When Zn₂Cu₄Y (I4/mmm, #139) (+0.75% biaxial strain in the (001) plane) is calculated with r²SCAN, the ε⊥ (normal to the (001) plane) is -0.448 %.
When stannite SnMnCu₂Se₄ is calculated with PBEsol, the magnetization M is 0.6 μB/atom.
When BaMg2O3 (Immm) (-0.8% biaxial strain in the (100) plane) is calculated with PET-OMat-S (machine-learned potential), the energy relative to the unstrained structure is 0.811 meV/atom and the half-trace of the in-plane stress tensor (compression negative) is -1.132 GPa.
We ran PBEsol on In5GaAs2Sb4 (Cm) and found that its incompressibility is 47 GPa.